baddeleyite (zirconia), O–Cl defect pair (O_i–Cl_O), -1 charge state, on the oxygen site with 3 zirconium neighbors between 2.05 and 2.16 Å by DFT-r2SCAN (remark: such values missed their lab check, which had only other elements) → initial-state Zr 3d BE shift vs. pristine bulk (one atom, 2.0 Å from defect center) -0.08 eV, initial-state Zr 3d BE shift vs. pristine bulk (one atom, 2.1 Å from defect center) -0.04 eV, initial-state Zr 3d BE shift vs. pristine bulk (one atom, 2.5 Å from defect center) 0.07 eV, initial-state Zr 3d BE shift vs. pristine bulk (one atom, 3.3 Å from defect center) 0.06 eV, initial-state Zr 3d BE shift vs. pristine bulk (one atom, 3.8 Å from defect center) -0.01 eV
the gas-phase reaction SMe2 → SMe + Me by CCSD(T)//PBE0-D3(BJ) (remark: not checked against measurements) → bond strength as the dissociation enthalpy at T = 298 K 300.2 kJ mol⁻¹
bare monoclinic WO3(001) substrate, ordered monolayer of the carboxylic acid C5H10O2 (R-COOH → RCOO* + H*, R = butyl, H* on a surface anion), 1.84 × 10¹⁴ molecules/cm², 1 per cell by r2SCAN+rVV10 on rev-vdW-DF2 geometries (remark: this kind of calculation missed its lab check; such changes were mostly too negative; protons moved, so the layer isn't quite the equation's product) → vacuum level shift ΔE_vac on coating, excluding band bending -1.44 eV
BaTiO3(001) thin-film capacitor (polar tetragonal P4mm phase) with Ru-terminated RuAl(001) electrodes at zero bias (short circuit), 16 cation planes thick, ending in TiO2 below and BaO above, CsCl-type RuAl strained to fit the film, abrupt single-domain model, polarized toward the top interface, planes counted from the interface that the polarization points away from by r2SCAN+rVV10 (remark: not checked against measurements; the electrode is strained by up to 5.9%) → N(EF) in cation plane 1 0.19 per eV per cation, N(EF) in cation plane 2 0.012 per eV per cation, N(EF) in cation plane 3 0.0093 per eV per cation, N(EF) in cation plane 4 0.00019 per eV per cation, N(EF) in cation plane 5 0.00086 per eV per cation, N(EF) in cation plane 6 1.2e-05 per eV per cation
gas-phase reaction Hf(CH3)2Cp2 + cyclo[NHSiH2NHSiH2] → Hf(NHSiH2NHSiH2CH3)(CH3)Cp2, second reactant: a molecular model of a silazane ring of two Si; surface modeled: silicon nitride by PW6B95-D3(BJ)//ωB97X-D3(BJ) (remark: not checked against measurements; a structure keeps a stray imaginary mode) → singlet TS enthalpy relative to isolated reactants (T = 298 K) 33.5 kJ mol⁻¹
bare Cu(111) versus amorphous SiO2 with 4.1 OH per nm², initial uptake of tetrakis(tert-butoxo)hafnium after the inhibitor (dimethylamino)trimethylsilane (100 Pa; a full layer wherever it stays), precursor at 10 Pa by transition-state theory on optB88-vdW//r2SCAN+rVV10 (no better than guessing on published processes) (remark: r2SCAN+rVV10 missed its lab check on sticking probabilities; first steps on ideal surfaces, not a film's selectivity; one patch of a glass that a learned potential made; the slab has a lower form; this approach missed its lab check on selectivity; uptake on SiO2 is rough) → log10 of the uptake rate ratio of Cu(111) to SiO2 at 150 °C 25.2
amorphous In-Ga-Zn-O (In:Ga:Zn = 2:2:1), In atom (bonded to 6 O; 2.86 Å from the defect) at interstitial H (charge +1; as a hydroxyl; nearest metals In at 2.6 Å, In at 2.8 Å, In at 2.9 Å, In at 3.0 Å and Ga at 3.1 Å) by LAK on r2SCAN geometries (remark: such values missed their lab check, which had only other elements; a learned potential made the glass) → C_Q (e²qQ/h) of ¹¹⁵In -238 MHz
formation of Mo(SiH3O)(OH)Br2 from MoO2Br2 and SiH4 via gas-phase addition by transition-state theory with Eckart tunneling on CCSD(T)//ωB97X-D3(BJ) (remark: not checked against measurements; needs a change of spin, so may be far slower; may be far slower at low pressure; a path in another spin may be far faster; its basis overbinds saddles with such heavy atoms, so the barrier is probably too low) → base-10 logarithm of the bimolecular rate constant in cm³ molecule⁻¹ s⁻¹ for the singlet path at 100 °C in the high-pressure limit -36.6, base-10 logarithm of the bimolecular rate constant in cm³ molecule⁻¹ s⁻¹ for the singlet path at 200 °C in the high-pressure limit -31.9, base-10 logarithm of the bimolecular rate constant in cm³ molecule⁻¹ s⁻¹ for the singlet path at 300 °C in the high-pressure limit -28.7, base-10 logarithm of the bimolecular rate constant in cm³ molecule⁻¹ s⁻¹ for the singlet path at 400 °C in the high-pressure limit -26.4
dissociation of adsorbed N2 into 2 N adatoms on Mo(110) with CN preadsorbed at 5.3 nm⁻², supercell area of 1.12 nm² by r2SCAN+rVV10//rev-vdW-DF2 (remark: not checked against measurements; the layer rearranges into a higher form than its reference, and a lower one may exist) → reaction energy at infinite separation of the adsorbed species -2.04 eV
bare Ru(0001), reaction Me* → CH2* + H* (ligand's decomposition on a metal; following CH4 → Me* + H), 1.01 nm² cell by r2SCAN+rVV10 → ΔE_ZPE of activation -0.13 eV, change in zero-point energy on reaction -0.14 eV
amorphous Ta2O5 with 4.7 OH per 100 Å² of surface, reaction O-H* + Ru(EtCp)(NC4H4) → O-Ru(EtCp)* + pyrrole (Ru(EtCp)(NC4H4) = (ethylcyclopentadienyl)(pyrrolyl)ruthenium), 1.27 nm² supercell, gas pressure 10 Pa by transition-state theory on HSE06-D3(BJ)//r2SCAN+rVV10 (remark: r2SCAN+rVV10 missed its lab check on sticking probabilities; a lower path may exist; one patch of a glass that a learned potential made; the slab has a lower form) → log10 of the site-normalised net rate (s⁻¹) at 150 °C, parallel reactions not considered -6.5, log10 of the site-normalised net rate (s⁻¹) at 250 °C, parallel reactions not considered -1.9, log10 of the site-normalised net rate (s⁻¹) at 350 °C, parallel reactions not considered 1.0, log10 of the site-normalised net rate (s⁻¹) at 450 °C, parallel reactions not considered 2.4
zinc-blende gallium phosphide, O substitutional on P by r2SCAN with HSE06 band edges (remark: this method missed its lab check) → q_max (stable charge states) 1 e, q_min (lowest stable charge state) -1 e
isolated neutral Ta–Bi diatomic system, pair energy minus the sum of the isolated-atom energies, lowest state found by scalar-relativistic ωB97M-V (remark: not checked against measurements; lacks spin-orbit coupling, which matters here) → interaction potential at an internuclear distance of 2 Å 3.449 eV, interaction potential at an internuclear distance of 2.2 Å -0.309 eV, interaction potential at an internuclear distance of 2.4 Å -1.584 eV
Mo native oxide, modeled as a-MoO3 with 4.1 OH/nm², reaction Ru(dmbd)(CO)3 → Ru(dmbd)(CO)2* + CO (Ru(dmbd)(CO)3 = tricarbonyl(2,3-dimethylbutadiene)ruthenium), 1.46 nm² supercell, gas pressure 10 Pa by transition-state theory on optB88-vdW//r2SCAN+rVV10 (remark: r2SCAN+rVV10 missed its lab check on sticking probabilities; an approximate top, which may be no true saddle; an electron probably moves on adsorption; its electronic state is in doubt; one patch of a glass that a learned potential made) → Arrhenius activation energy at 250 °C, relative to the adsorbed state 0.98 eV, log10[k(250 °C)/s⁻¹] for the adsorbed precursor state reacting 3.9
beta-silicon nitride, vacancy–C defect pair (Vac_N–C_Si), -1 charge state, on the nitrogen site with 3 silicon neighbors between 1.73 and 1.74 Å by DFT-r2SCAN (remark: the vacancy's electrons may be shared out unevenly) → Bader effective charge of an individual N atom at a distance of 3.8 Å from the defect center -2.31 e, Bader effective charge of an individual N atom at a distance of 4.2 Å from the defect center -2.32 e, Bader effective charge of an individual Si atom at a distance of 4.4 Å from the defect center 3.08 e, Bader effective charge of an individual Si atom at a distance of 5.1 Å from the defect center 3.08 e
gaseous TaH2F3⁺, doublet, rearranged, cation of: trifluorodihydridotantalum by ωB97X-D3(BJ) → ZPVE 0.563 eV, lowest harmonic vibrational wavenumber 120 cm⁻¹, highest harmonic frequency 4136 cm⁻¹
gaseous BCl2(OH2), name: aquadichloroboron by binary-encounter-Bethe (BEB) theory on Hartree-Fock orbitals with an ωB97M-V threshold (remark: not checked against measurements) → electron-impact TICS at 50 eV 10.1 Å², electron-impact TICS at 70 eV 10.6 Å², electron-impact TICS at 100 eV 10.3 Å², electron-impact TICS at 200 eV 8.05 Å², electron-impact TICS at 500 eV 4.68 Å², electron-impact TICS at 1000 eV 2.83 Å²
gas-phase dissociative electron attachment e⁻ + AlMe2(CF3) → AlMe2 + CF3⁻ by B2GP-PLYP-D3(BJ)//ωB97X-D3(BJ) (remark: not checked against measurements) → thermodynamic energy threshold E_thr at 0 K 1.83 eV
Si2N2O (space group Cmc21), N on O's site next to N on O's site, charge +2, C1 but nearly Cs symmetry by RPBE at r2SCAN's lattice → nitrogen–nitrogen bond distance in the defect centre 1.281 Å
Ru-site vacancy at the Al/Ru-terminated surface of the Os2Al3-type Ru2Al3(112) slab, bulk-terminated, minimum-surface-energy termination by DFT-r2SCAN (remark: not checked against measurements; a lower path may exist; uses lower magnetic states in which it wasn't relaxed; this ideal face wouldn't be stable in equilibrium) → Vineyard frequency prefactor, [-110] crossing hop 56 THz, magnitude of the imaginary mode frequency at the saddle point for the hop across [-110] 2.6 THz
hexagonal silicon carbide (SiC) (space group P6_3mc), substitutional Ge on the C site at the (3,1) single Shockley stacking fault on the (0001) plane, 4H, Zhdanov sequence towards the Si face, q = 0 by r2SCAN (VASP) (remark: not checked against measurements) → segregation energy at the site closest to the fault plane (relative to the bulk cubic site, negative if bound) 0.009 eV, E_seg at the lowest-energy site near the fault (referenced to the cubic site in the bulk, negative means bound) -0.006 eV
an isolated pair of neutral I and Lu atoms, lowest electronic state found, classical scattering by the repulsive part of the potential, by centre-of-mass energy by scalar-relativistic LDA (remark: not checked against measurements) → diffusion cross section at 100 eV 5.74 Å², diffusion cross section at 300 eV 3.64 Å², diffusion cross section at 1000 eV 2.06 Å², diffusion cross section at 3000 eV 1.16 Å²
hydroxylated monoclinic HfO2 (-111) surface with 2.3 terminal OH/nm² and 2.3 bridging OH/nm², etch step HCl(g) → Cl (on 1 Hf) + H (on 1 O) (HCl splitting its H-Cl bond, starting over Hf and O), 1.31 nm² supercell by r2SCAN+rVV10 (remark: not checked against measurements) → ΔE_ads before reaction (negative if bound) -0.61 eV, reaction energy with the separated reactants as the zero of energy -1.68 eV
amorphous InGaZnO4 with 6.9 OH per nm², Al atom (bonded to O and 2 C, and to O of the surface) of intact adsorbed AlMe2(OiPr), coverage 0.86 per nm² by r2SCAN on r2SCAN+rVV10 geometries (remark: one small patch, and a learned potential made the glass; the surface is metastable, as it has a lower form; a bond of the surface opens) → Bader atomic charge q(Al) in the electronic ground state 2.37 e, net Bader charge of the core-ionized aluminum atom, core-hole charge included 2.59 e, core-hole-induced increase in the adsorbate's Bader electron count (overestimates CT) 0.21